First-principles data

| formula | system | theory | remark | vL along c at constant D [km/s] |
|---|---|---|---|---|
| wurtzite Al0.75Sc0.25N with Ge on 6.25% of the cation sites and compensating vacancies on 2.08% of the cation sites | stress-free, one quasi-random Al32Sc12Ge3N48 cell | HSE06 | - | 9.01 |
| wurtzite Ga0.75Sc0.25N with In on 4.17% of the cation sites | stress-free, one quasi-random Ga34Sc12In2N48 cell | LDA | not checked against measurements | 7.17 |